Simulation summary

DFT-r2SCAN predicts that monoclinic Sc₂Ni₃Al₉ (No. 15) has a mean Bader charge on scandium atoms of 1.37 e, a mean Bader charge on nickel atoms of -3.58 e and a mean Bader charge on aluminum atoms of 0.89 e. DFT-r2SCAN gives orthorhombic Ta₂Zn₃Al₃ (No. 47) a mean Bader charge on tantalum atoms of -0.20 e, a mean Bader charge on zinc atoms of -0.52 e and a mean Bader charge on aluminum atoms of 0.66 e. DFT-r2SCAN predicts that Mn5Fe5Ga2 (C2/m) has a mean Bader charge on manganese atoms of 0.26 e, a mean Bader charge on iron atoms of -0.15 e and a mean Bader charge on gallium atoms of -0.26 e. DFT-r2SCAN gives TiV3W2 (P-3m1) a mean Bader charge on titanium atoms of 1.29 e, a mean Bader charge on vanadium atoms of 0.23 e and a mean Bader charge on tungsten atoms of -1.00 e. r²SCAN+rVV10 gives TiSn2Se6 (C2/m) a mean Bader charge on titanium atoms of 1.77 e, a mean Bader charge on tin atoms of 1.38 e and a mean Bader charge on selenium atoms of -0.76 e. r²SCAN+U predicts that triclinic Li₂CrV(P₂O₇)₂ (No. 1) has a mean Bader charge on lithium atoms of 0.92 e, a mean Bader charge on chromium atoms of 2.01 e, a mean Bader charge on vanadium atoms of 2.07 e, a mean Bader charge on phosphorus atoms of 3.89 e and a mean Bader charge on oxygen atoms of -1.53 e. DFT-r2SCAN predicts that orthorhombic ScZrGa₃ (No. 63) has a mean Bader charge on scandium atoms of 1.45 e, a mean Bader charge on zirconium atoms of 1.12 e and a mean Bader charge on gallium atoms of -0.86 e. DFT-r2SCAN predicts that trigonal Ag₂Sc₂TiS₆ (No. 162) has a mean Bader charge on silver atoms of 0.52 e, a mean Bader charge on scandium atoms of 1.84 e, a mean Bader charge on titanium atoms of 1.88 e and a mean Bader charge on sulfur atoms of -1.10 e. DFT-r2SCAN predicts that Ti4FeN2 (Cmcm) has a mean Bader charge on titanium atoms of 1.41 e, a mean Bader charge on iron atoms of -1.95 e and a mean Bader charge on nitrogen atoms of -1.84 e. DFT-r2SCAN gives cubic ZrZn₄ (No. 225) a mean Bader charge on zirconium atoms of 1.41 e and a mean Bader charge on zinc atoms of -0.35 e. r²SCAN+U predicts that rhombohedral Na₂LiCrCl₆ (No. 146) has a mean Bader charge on sodium atoms of 0.89 e, a mean Bader charge on lithium atoms of 0.92 e, a mean Bader charge on chromium atoms of 1.68 e and a mean Bader charge on chlorine atoms of -0.73 e. DFT-r2SCAN gives Ba2SrSbO6 (R-3) a mean Bader charge on barium atoms of 1.60 e, a mean Bader charge on strontium atoms of 1.59 e, a mean Bader charge on antimony atoms of 3.05 e and a mean Bader charge on oxygen atoms of -1.31 e. DFT-r2SCAN predicts that tetragonal HfTi₃Mn₄ (No. 123) has a mean Bader charge on hafnium atoms of 0.91 e, a mean Bader charge on titanium atoms of 1.01 e and a mean Bader charge on manganese atoms of -0.98 e. DFT-r2SCAN predicts that orthorhombic CsTl₂CdF₅ (No. 71) has a mean Bader charge on cesium atoms of 0.91 e, a mean Bader charge on thallium atoms of 0.85 e, a mean Bader charge on cadmium atoms of 1.47 e and a mean Bader charge on fluorine atoms of -0.82 e. DFT-r2SCAN gives Ti4CrGa3 (I4/mmm) a mean Bader charge on titanium atoms of 1.05 e, a mean Bader charge on chromium atoms of -0.71 e and a mean Bader charge on gallium atoms of -1.16 e. r²SCAN+rVV10 gives monoclinic K₃NaU₂S₆ (No. 12) a mean Bader charge on potassium atoms of 0.80 e, a mean Bader charge on sodium atoms of 0.86 e, a mean Bader charge on uranium atoms of 2.11 e and a mean Bader charge on sulfur atoms of -1.25 e. r²SCAN+rVV10 predicts that monoclinic BaCuNpSe₃ (No. 11) has a mean Bader charge on barium atoms of 1.45 e, a mean Bader charge on copper atoms of 0.30 e, a mean Bader charge on neptunium atoms of 1.75 e and a mean Bader charge on selenium atoms of -1.17 e. DFT-r2SCAN predicts that CaNi2In9 (P6/mmm) has a mean Bader charge on calcium atoms of 1.40 e, a mean Bader charge on nickel atoms of -0.53 e and a mean Bader charge on indium atoms of -0.04 e. r²SCAN+rVV10 gives orthorhombic Rb₂LiVS₄ (No. 70) a mean Bader charge on rubidium atoms of 0.84 e, a mean Bader charge on lithium atoms of 0.87 e, a mean Bader charge on vanadium atoms of 1.60 e and a mean Bader charge on sulfur atoms of -1.04 e. DFT-r2SCAN predicts that CaMg2Rh (Cmcm) has a mean Bader charge on calcium atoms of 1.31 e, a mean Bader charge on magnesium atoms of 1.10 e and a mean Bader charge on rhodium atoms of -3.50 e. DFT-r2SCAN predicts that monoclinic Pb₂Cd(BO₃)₂ (No. 12) has a mean Bader charge on lead atoms of 1.44 e, a mean Bader charge on cadmium atoms of 1.39 e, a mean Bader charge on boron atoms of 2.39 e and a mean Bader charge on oxygen atoms of -1.51 e. DFT-r2SCAN gives tetragonal CaCuSF (No. 129) a mean Bader charge on calcium atoms of 1.61 e, a mean Bader charge on copper atoms of 0.41 e, a mean Bader charge on sulfur atoms of -1.18 e and a mean Bader charge on fluorine atoms of -0.85 e. DFT-r2SCAN predicts that orthorhombic K₃Ag₂O₄ (No. 63) has a mean Bader charge on potassium atoms of 0.83 e, a mean Bader charge on silver atoms of 0.89 e and a mean Bader charge on oxygen atoms of -1.07 e. r²SCAN+rVV10 gives triclinic C₂₂H₁₈N₄O₄ (No. 2) a mean Bader charge on carbon atoms of 0.29 e, a mean Bader charge on hydrogen atoms of 0.23 e, a mean Bader charge on oxygen atoms of -1.27 e and a mean Bader charge on nitrogen atoms of -1.35 e. r²SCAN+rVV10 predicts that monoclinic CsTiPo₂ (No. 15) has a mean Bader charge on cesium atoms of 0.77 e, a mean Bader charge on titanium atoms of 1.29 e and a mean Bader charge on polonium atoms of -1.03 e. DFT-r2SCAN gives monoclinic Ba₂AgIn (No. 11) a mean Bader charge on barium atoms of 1.12 e, a mean Bader charge on silver atoms of -1.02 e and a mean Bader charge on indium atoms of -1.21 e. r²SCAN+rVV10 predicts that monoclinic Sc₄Te₄Se (No. 12) has a mean Bader charge on scandium atoms of 1.61 e, a mean Bader charge on tellurium atoms of -1.22 e and a mean Bader charge on selenium atoms of -1.58 e. DFT-r2SCAN predicts that tetragonal Y₂Cu₃AgGe₄ (No. 115) has a mean Bader charge on yttrium atoms of 1.74 e, a mean Bader charge on copper atoms of -0.32 e, a mean Bader charge on silver atoms of -0.41 e and a mean Bader charge on germanium atoms of -0.53 e. DFT-r2SCAN gives In5Sn4Bi2 (C2/m) a mean Bader charge on indium atoms of 0.09 e, a mean Bader charge on tin atoms of -0.02 e and a mean Bader charge on bismuth atoms of -0.18 e. DFT-r2SCAN predicts that Zr3Ti2Sn3 (P63/mcm) has a mean Bader charge on zirconium atoms of 1.05 e, a mean Bader charge on titanium atoms of 0.99 e and a mean Bader charge on tin atoms of -1.70 e. r²SCAN+rVV10 predicts that monoclinic BiCdO₂Br (No. 11) has a mean Bader charge on bismuth atoms of 1.84 e, a mean Bader charge on cadmium atoms of 1.26 e, a mean Bader charge on oxygen atoms of -1.23 e and a mean Bader charge on bromine atoms of -0.65 e. DFT-r2SCAN predicts that B2 HfRh has a mean Bader charge on hafnium atoms of 1.62 e and a mean Bader charge on rhodium atoms of -1.62 e.